Simulation summary

Within RPBE-D3//r²SCAN+rVV10, Hf(MeCp)2Me(OMe) adsorbed on amorphous SiO2 with 4.1 Si-CH3 per nm² (associative (non-dissociative) adsorption at 0.69 nm⁻²) (remark: not checked against measurements; one small patch, and a learned potential made the glass) is found to have an adsorption energy (negative if bound) of -0.76 eV.
the aqueous cleavage of the Si-O bond of Si(OH)3-OSi(OH)3 (a cluster model of SiO2) by HF (3 further explicit waters, etchant at 1 mol/L, associative path) was studied in PBE0-D3(BJ)/SMD//B3LYP-D4 (remark: this method missed its lab check), where its Gibbs energy barrier at 25 °C (largest rise from the reactants or any minimum reached first) equals 54.5 kJ/mol and its log10 of the Eyring rate per bond in s⁻¹ (25 °C, 1 mol/L of etchant) equals 3.3.
polar orthorhombic Hf0.75Zr0.25O2 (S.G. 29, Pca21), 1.56% O site vacancies, uncompensated (zero external stress, random alloy modelled by one Hf24Zr8O63 SQS) was studied in r²SCAN+rVV10, where its volume per cation site equals 33.24 Å³ and its mean polar displacement of the anions from their fluorite sites equals 0.294 Å.
Within RPBE//rev-vdW-DF2, the Al3Ti(110) surface reaction AlH3(N(CH3)3) → AlH3 + N(CH3)3 (Al termination, all species adsorbed) (remark: this method puts whole depositions too far uphill) is found to have a reaction energy (each species adsorbed separately) of -0.12 eV.
the aqueous reaction H2O2 + H14Si9 (SMILES [SiH2]1[SiH]2[SiH2][SiH]3[SiH2][SiH]1[SiH2][SiH]3[SiH2]2) → H2O + H14OSi9 (SMILES O1[SiH2][SiH]2[SiH2][SiH]3[SiH2][SiH]1[SiH]([SiH2]2)[SiH2]3) (1 mol dm⁻³ in pure water, undissociated forms, no explicit solvent) was studied in r²SCAN-D4/SMD//B3LYP-D4 (remark: checked against only a few measurements), where its Gibbs energy of reaction at 25 °C equals -461.6 kJ/mol.
A surface F atom (bonded to Si, and to Al of the adsorbate; level with the adsorbate-free surface's top heavy atom) beside reacted AlMe2Cl (split into CH3AlClF (with F from the slab, on F) and CH3 (on Si)) on Si(100)-(2×1), with one F on each dimer atom (coverage 0.85 per nm²) was studied in r²SCAN ΔSCF on r²SCAN+rVV10 geometries (remark: its lab check passed, but had no case like this; other products may be lower), where its core-level F 1s binding energy (from the vacuum level of the adsorbate-free surface, calibrated to one measured line) equals 693.36 eV.
Within rev-vdW-DF2//r²SCAN+rVV10, BCl3 adsorbed on chlorine-passivated Si0.5Ge0.5(100)-(2×1) surface with a single Cl on every dimer atom (surface cell area 1.22 nm²) (remark: not checked against measurements; one random arrangement of the alloy) is found to have a molecular adsorption energy (negative if bound) of -0.23 eV.
the indium–cesium neutral-atom pair in isolation (zero of energy at infinitely separated atoms, lowest electronic state obtained) was studied in scalar-relativistic Hartree-Fock (remark: not checked against measurements), where its interaction energy (2.4 Å apart) equals 3.065 eV, its interaction energy (2.6 Å apart) equals 1.624 eV, its interaction energy (2.8 Å apart) equals 0.794 eV and its interaction energy (3 Å apart) equals 0.331 eV.
Within PW6B95-D3(BJ)//ωB97X-D3(BJ), the reactant complex of the gas-phase reaction HfCp2Cl2 + C6H5OH → Hf(OC6H5)CpCl2 + CpH (singlet; second reactant: a molecular model of a phenolic hydroxyl; surface modeled: an oxidised carbon mask, or a resist) (remark: not checked against measurements) is found to have an enthalpy at 298 K relative to the separated reactants of -36.3 kJ/mol.
Within HSE06 ΔSCF, an O atom (bonded to 2 Si at 1.61 to 1.64 Å with an angle of 137°; 2.6 Å from the defect's centre; 5.4 Å into the amorphous SiO2 from the interface) at an O vacancy (charge 0; 4.7 Å into the amorphous SiO2 from the interface) in a stack of SiO2 on Si0.75Ge0.25(110) biaxially strained to the Si lattice constant (remark: atoms' shifts narrowly missed their lab check; one small model of the interface) is found to have a core-level O 1s binding-energy shift (relative to the same atom without the defect) of -0.30 eV.
oxygen vacancy near the a-ZrO2/a-SiO2 interface (a-SiO2 side, 3.1 Å from interface 1, site with 2 Si nearest neighbors) was studied in HISS (remark: one site in one model; the same calculation in HSE06 missed its lab check), where its transition level above valence band of amorphous ZrO2 (+2/0) equals 3.47 eV.
Within r²SCAN, C on a Si site at the Σ5 (310)[001] symmetric tilt grain boundary of CaF2-type NiSi2 (lowest-energy site, one solute atom per 0.92 nm²) is found to have a shortest C-Si distance from the solute of 2.00 Å, a shortest C-Ni distance from the solute of 2.18 Å, a Bader charge of the C solute of -2.34 e and a Voronoi volume of the C solute of 12.0 Å³.